formula & symmetry & case & method & result & experiment \\
\hline
Ca4Sb2S & I-42d, no. 122 & (110) slab, terminated by Ca (out of CaSb), with Ca, Sb (out of CaSb) and S beneath, from the bulk band edges & r²SCAN+rVV10 & ionisation energy 2.5 eV & - \\
wollastonite (CaSiO3) & P-1, no. 2 & - & DFT (r2SCAN) & formation enthalpy -3.3 eV atom⁻¹ & formation enthalpy -1630 kJ/mol, or -3.379 eV/atom (wollastonite, 298 K, derived from reaction equilibria, phase equilibrium experiments) \\